{"compound": "interstitial F at the Σ9 (221)[1-10] symmetric tilt grain boundary in fluorite CoSi2", "system": "boundary loaded with 0.79 solute atoms per nm²", "method": "DFT-PBEsol", "remark": "not checked against measurements", "segregation energy from the same sort of site in bulk CoSi2 (negative if bound) (most stable site) [eV]": -1.71}